DFT results

## m-hafnium dioxide, copper substitutional on hafnium, N↑ − N↓ equivalent to 2 μB at q = +1 and 1 μB at q = 0
DD-r2SCAN results
remark: the same atoms are lower as another defect; the spin is unsure; the host also self-traps holes; such values missed their lab check
vertical excitation energy from the VBM to the defect level, initial charge state +1: 1.95 eV